amorphous SiO2 with 4.1 Si-CH3 groups/nm², C atom (in a molecule with no bond to the surface; bonded to 2 H and 2 C; one of 2 alike) of intact adsorbed BuPO3H2, θ = 0.69 nm⁻² by PBEsol ΔSCF on r2SCAN+rVV10 geometries (remark: its lab check passed, but had no case like this; one small patch, and a learned potential made the glass) → core-level C 1s binding energy (from the vacuum level of the adsorbate-free surface, calibrated to one measured line) 289.82 eV